DFT results

At the HSE06 level, Hf2TeO6 [Aea2] shows a theoretical direct band gap of 4.62 eV.
According to HSE06, TaSiI4Cl4 [Pm] has a theoretical direct band gap of 2.27 eV.
At the HSE06 level, NaCuPdBr6 [R3] shows a theoretical direct band gap of 0.95 eV.
At the r2SCAN level, CaSO4 (calcium sulphate) [P3_121] (spin-paired calculation) shows a theoretical direct band gap of 6.61 eV.